Crystal  Symmetry  experiment  Functional  Result
Zr₂Mo  Fmmm, #69  -  DFT-HSE06  calculated energy band gap 0.0 eV
Sn₄GeSe₅  I4, #79  -  SOGGA11  calculated lowest direct band-gap energy E_dir 0.428 eV
SrSO4  I41/amd  SrSO4 (celestine): refractive index = 1.624 (at 589 nm, orthorhombic)  HSE06+BSE  binding energy of the first direct exciton 1.200 eV; 589 nm refractive index with excitonic contributions included 1.692
LaTaAs  P4/nmm, #129  -  DFT-PBEsol  Drude plasma frequency for light polarized in the basal plane 4.178 eV; Drude plasma frequency for light polarized along c 2.347 eV; ρ × λ (directional average) 14.61 10⁻¹⁶ Ω m²; in-plane ρ_0 × λ (⊥ c) 11.10 10⁻¹⁶ Ω m²; ρλ along the c-axis 39.77 10⁻¹⁶ Ω m²